Computed values

Formula, Symmetry, Case, Functional, Remark, Result
"NH₂/NH-terminated amorphous Si₃N₄ (4.3 NH₂/nm², 4.3 NH/nm²)", -, "MoCl5 adsorbed on a full inhibitor layer of CF3C2H4SH (bound by CF3C2H4SH + NH2* → C3H4SF3* + NH3; 3.4 per nm²), less one molecule per cell,, 1.16 nm² cell", rev-vdW-DF2//r²SCAN+rVV10, not checked against measurements; one patch of a glass that a learned potential made; the reference layer relaxed to a lower form; the slab has a lower form, "adsorption energy for molecular (undissociated) adsorption, negative if favorable -0.94 eV"
Ni2Ga3, P-3m1, r2SCAN structure, DFT-HSE06, -, "ρ₀λ product along a (constant mean free path approximation) 11.1 ×10⁻¹⁶ Ω m²; product of bulk resistivity and electron mean free path for current along c, with constant mean free path 17.0 ×10⁻¹⁶ Ω m²; ρλ product (constant mean free path, from the direction-averaged conductivity) 12.6 ×10⁻¹⁶ Ω m²"
underdense amorphous InGaZnO₄ of density 5.53 g/cm³, -, "In atom (with a share of the trapped electrons; neighbours O at 2.14, 2.20, 2.20 and 2.47 Å; nearest metal Ga at 2.60 Å; 1.71 Å from the defect) at an O vacancy (charge 0; the missing O was bonded to 1 In and 2 Ga; nearest metals Ga at 1.5 Å, In at 1.7 Å, Ga at 2.5 Å, Zn at 3.3 Å and In at 3.4 Å)", DFT-r2SCAN, not checked against measurements; a learned potential made the glass; with the core hole its sign may differ, "In 1s binding energy shift without final-state effects, relative to the In average in the defect-free film 0.23 eV; ΔEB(In 1s, initial state) with respect to the same site in the defect-free cell -0.16 eV"
an O vacancy with added F near the interface of amorphous HfO2 on amorphous In2O3, -, 6.5 Å into the amorphous In2O3 from interface 1, DFT-HSE06, one site in one model; a lower structure may be missing; not checked against measurements, "ΔE of the passivation reaction with F₂ molecules as reference, EF = midgap of a-In₂O₃ (ΔE < 0 exothermic) -3.38 eV; energy change on passivation from HF, evolving 1/2 H₂, with the Fermi level at midgap of amorphous In₂O₃ (exothermic < 0) -0.48 eV"
pristine (0001) facet of Ru, -, "ordered monolayer of the thiol C11H24S (R-SH → RS* + ½ H2, R = undecyl)", rev-vdW-DF2, "not checked against measurements; a small difference, which magnifies errors", grafting energy per additional molecule between grafting densities of 3.97 and 4.54 nm⁻² (negative = favourable) -2.8 eV; grafting energy per additional molecule between grafting densities of 4.54 and 5.29 nm⁻² (negative = favourable) -2.8 eV
gaseous Al(OiPr), -, name: isopropoxoaluminium, r²SCAN-D4//ωB97X-D3(BJ), not checked against measurements, VIE 8.45 eV; adiabatic ionisation energy 8.31 eV
O(2×1)/Mo(110) with threefold-hollow adsorption at θ_O = 0.5, -, "surface Mo atom (bonded to O and 10 Mo, and to O and C of the adsorbate; 1.2 Å below the adsorbate-free surface's top heavy atom; one of 2 alike) beside intact adsorbed RuCpEt(CO)2, coverage 0.89 per nm²", r²SCAN ΔSCF on r²SCAN+rVV10 geometries, "its lab check passed, but had no case like this", "Mo 3d5/2 BE (vs. EF, one-point calibration to experiment) 228.18 eV; Mo 3d5/2 BE shift from the substrate signal 0.29 eV; ΔBE_initial(Mo 3d5/2) vs. substrate peak 0.38 eV; screening component of the substrate-referenced molybdenum 3d5/2 binding-energy shift -0.09 eV"
free sheet of graphene, -, "one impact of a neutral 35 eV Ar atom, incident along the normal, on a line that passes 1.10 Å from C at the top and 1.11 Å from C at the top, slab at 0 K, at the moment of the greatest force on the projectile", r²SCAN molecular dynamics, "one trajectory, not a mean", instantaneous force on the projectile 28.8 eV/Å; projectile–C nearest-neighbor distance 1.72 angstrom; projectile depth below the topmost host atom (negative if above) -1.04 angstrom; E_kin of the projectile 12.97 eV